Computed values

initially bare Si(111), with adatoms and rest atoms (2×2), after adsorbing 10.4 Br per nm² (1.53 nm² cell) was studied in r2SCAN+rVV10 (remark: a rebuilt layer, which a real surface needn't reach; from a provisional projection), where its mean Br-Si ICOHP (added Br bonded to 1 Si) equals -6.31 eV and its mean Br-Si bond order ICOBI (added Br bonded to 1 Si) equals 0.92.